Computed values

In5AlAs3Sb3 [Pm], neutral H interstitial, 24-atom cell, from the pure elements
functional: r²SCAN
energy of formation: 1.28 eV

Al1 Cd3 In1 O6 [R3m], neutral interstitial hydrogen atom (Hᵢ), 33-atom cell, from the pure elements
functional: r2SCAN-L
remark: doubtful: it includes the strain energy of another functional's geometry
energy of formation: -0.09 eV